Simulation summary

We ran rev-vdW-DF2 on SiH2(NEt2)2 adsorbed on bare Ru(0001) (not dissociated, surface concentration 0.63E14 cm-2) (remark: the same calculation in r2SCAN+rVV10 missed its lab check; at best metastable, as a reacted form is lower in r2SCAN+rVV10) and found that its ΔE_ads (negative means binding) is -1.25 eV.

We ran r2SCAN meta-GGA on Si-site Sn impurity at the Frank partial bounding an extrinsic stacking fault in Si (Fd-3m) (Burgers vector 1/3⟨111⟩, line along ⟨110⟩, fault plane (111), core structure: 5/7 ring, with every atom fourfold, one defect per 15.4 Å of line) (remark: this method missed its lab check) and found that its binding energy to the dislocation in charge state 0 (positive = attractive) is 0.68 eV.

When Al2CuMg (Cmcm) (monocrystalline with (010) top facet, current flow along [100], zero surface specularity) is calculated with r²SCAN + a Boltzmann size-effect model (remark: not checked against measurements; its bulk resistivity comes from a calculation that missed its lab check), the electrical resistivity at T = 295 K for a square cross-section interconnect line with 5 nm width is 27.6 micro-ohm cm, the electrical resistivity at T = 295 K for a square cross-section interconnect line with 10 nm width is 16.5 micro-ohm cm and the electrical resistivity at T = 295 K for a square cross-section interconnect line with 20 nm width is 10.9 micro-ohm cm.

We ran r²SCAN+rVV10//rev-vdW-DF2 on CH3CHCHC on Co(0001) (remark: the same calculation in rev-vdW-DF2 missed its lab check) and found that its energy of formation from CH4(g) and H2(g) is 4.13 eV.

When an O atom (bonded to 2 In and 2 Zn; 3.20 Å from the defect) at interstitial H (charge +1; as a hydroxyl; nearest metals Ga at 2.4 Å, Zn at 2.5 Å, In at 2.5 Å, Zn at 2.7 Å and In at 2.7 Å) in amorphous mixed oxide of indium, gallium and zinc in the atomic proportions 4:2:3 is calculated with HSE06 on r²SCAN geometries (remark: such values missed their lab check; a learned potential made the glass), the ¹⁷O C_Q is 2.47 MHz.

We ran r2SCAN meta-GGA on a free-standing 1.23 nm thick (100) film of Ag (Fm-3m) (6 atomic layers, 300 K, current along [011]) (remark: not checked against measurements) and found that its ballistic conductance per unit width for a Fermi level shift of -0.2 eV is 13.6 G₀/nm, its ballistic conductance per unit width for a Fermi level shift of -0.1 eV is 13.5 G₀/nm, its ballistic conductance per unit width for a Fermi level shift of +0.1 eV is 13.6 G₀/nm and its ballistic conductance per unit width for a Fermi level shift of +0.2 eV is 14.2 G₀/nm.

We ran r²SCAN+rVV10//rev-vdW-DF2 on CH3CH2CH2CH3 on the Si-terminated (111) surface of C54-phase TiSi2 (remark: the same calculation in rev-vdW-DF2 missed its lab check on binding energies) and found that its harmonic ΔG_ads at 200 °C, 10 Pa is 0.74 eV, its harmonic ΔG_ads at 300 °C, 10 Pa is 0.95 eV and its harmonic ΔG_ads at 400 °C, 10 Pa is 1.17 eV.

When adsorbed cyclo[CH(SiCl)CHCHCHCH] on the Si-terminated TaSi2(10-12) surface is calculated with rev-vdW-DF2 (remark: this method missed its lab check), the formation energy (gas-phase reference states: HCl, SiH4, CH4, H2) is 3.66 eV.

We ran PBEsol + Kubo-Greenwood on randomly placed Al atoms on Cu sites in CuAl2 (I4/mcm) (6.2 per 100 lattice sites, or 19% of the Cu sites, atoms at rest, averaged over directions) (remark: not checked against measurements; the extrapolation to zero broadening is over 20% unsure; may be somewhat high, as the method gives the perfect crystal a resistivity too) and found that its residual resistivity ρ_0 is 4.5 micro-ohm cm and its ratio of residual resistivity ρ_0 to defect content is 0.73 μΩ cm per % of sites.

We ran r²SCAN+rVV10 on yttrium-doped GaN, hexagonal BN-like polymorph with planarity enforced, 16.7% cation-site doping (in-plane lattice fixed to that of wurtzite (0001) at +3% biaxial strain, one Ga40Y8N48 special quasirandom structure) (remark: the same calculation in HSE06 missed its lab check) and found that its calculated band gap (counting any defect levels) is 1.68 eV.

We ran r²SCAN+rVV10 on CoCp2 adsorbed on α-cristobalite SiO2(101) with 4.9 Si-CH3 per nm² (coverage 0.61 per nm², intact) and found that its closest-contact distance between adsorbate Co and surface H atoms not bonded to each other is 3.08 angstrom, its largest change in Co-C bond length on adsorption is 0.075 angstrom and its largest Δd(C-C) on adsorption is -0.035 angstrom.

When the gas-phase reaction Te(OiPr)2 → Te(OH)(OiPr) + propene is calculated with transition-state theory on PBE0-D3(BJ) (remark: not checked against measurements), the log10 of the HPL rate constant k∞ in s⁻¹ at 200 °C is -11.0, the log10 of the HPL rate constant k∞ in s⁻¹ at 300 °C is -6.6 and the log10 of the HPL rate constant k∞ in s⁻¹ at 400 °C is -3.5.

When a 3-atom ruthenium nucleus on the clean ZrN(100) surface (lowest-lying isomer found, unreacted with the support) is calculated with DFT (PBEsol) (remark: the same calculation in r2SCAN+rVV10 missed its lab check), the average adatom–adatom binding energy per atom of the cluster, isolated-adatom reference (positive = attractive) is 0.54 eV, the reaction energy for cluster(N) → cluster(N−1) + isolated adatom, all adsorbed is 0.91 eV, the E/atom above the bulk metal is 1.86 eV and the average binding energy per atom of the supported cluster, free-atom reference (positive = bound) is 5.91 eV.

When the surface reaction BH2Br_ads → BHBr_ads + H_ads on single-crystal W(110) is calculated with harmonic transition-state theory on rev-vdW-DF2 (remark: this method missed its lab check on barriers), the log10(k_1/s⁻¹), forward step, T = 200 °C is 9.4, the log10(k_1/s⁻¹), forward step, T = 300 °C is 10.2, the log10(k_1/s⁻¹), forward step, T = 400 °C is 10.8, the log10 k_b (s⁻¹ per site, unit coverages) at 300 °C is 8.6 and the reactive sticking coefficient at 300 °C (log10) is 0.0.

We ran r²SCAN+rVV10 on monoclinic (P21/c) Hf0.5Zr0.5O2 with Mg on 3.12% of the cation sites and compensating vacancies on 1.56% of the O sites (clamped to the polar phase's (001) plane at +2% biaxial strain, in its own lowest orientation, one quasi-random Zr16Hf15MgO63 cell) and found that its ECN of O is 3.4 and its mean O bond length is 2.131 angstrom.

We ran LAK on r²SCAN geometries on a Ga atom (neighbours O at 1.82, 1.83 and 1.89 Å; H at 1.63 Å; nearest metal Ga at 3.11 Å; 1.63 Å from the defect) at an O vacancy holding one H (charge +1; as H on metal; the missing O was bonded to 1 Ga and 3 Zn; nearest metals Ga at 1.8 Å, Zn at 1.9 Å, Zn at 2.9 Å, Zn at 3.1 Å and Ga at 3.3 Å) in amorphous InGaZnO4 cooled from the melt at 3 K/ps (remark: such values missed their lab check; a learned potential made the glass; includes a lasting rearrangement of the glass) and found that its NQCC C_Q for Ga-71 is 14.0 MHz and its electric field gradient asymmetry parameter is 0.77.